Computed values

crystal, space group, method, result
TaMnSe₄, P2/m, r2SCAN+rVV10, magnetisation 0.34 T; spin polarisation at Fermi level 60 %
Bi₂AlSc₆, P6̄2m, r2SCAN meta-GGA, magnetisation 0.30 T; spin polarisation at Fermi level -56 %
RhLuBa₂O₆, Fm3̄m, r2SCAN meta-GGA, magnetisation 0.17 T; spin polarisation at Fermi level -100 %
Ga₃CuNi₁₂, P4/mmm, r2SCAN meta-GGA, magnetisation 0.33 T; spin polarisation at Fermi level -59 %
Sc₅Sb₂As₂, Cmce, r2SCAN meta-GGA, magnetisation 0.15 T; spin polarisation at Fermi level 11 %
Rh₂CeNa₃Se₆, C2/m, r2SCAN meta-GGA, magnetisation 0.043 T; spin polarisation at Fermi level 83 %
AuPd₆Rh, P4/mmm, r2SCAN meta-GGA, magnetisation 0.35 T; spin polarisation at Fermi level -76 %
CuIrAsO6, P-31c, r2SCAN meta-GGA, magnetisation 0.38 T; spin polarisation at Fermi level -96 %
Cs4LiPu3O12, I4/m, r2SCAN+U, magnetisation 0.17 T
Fe₂U₃C₅, I4/mmm, r2SCAN meta-GGA, magnetisation 0.12 T; spin polarisation at Fermi level -47 %
VMo3Rh6, P21/m, r2SCAN meta-GGA, magnetisation 0.056 T; spin polarisation at Fermi level 5 %
ZrAg₃Br₈, R3̄m, r2SCAN+rVV10, magnetisation 0.034 T; spin polarisation at Fermi level -72 %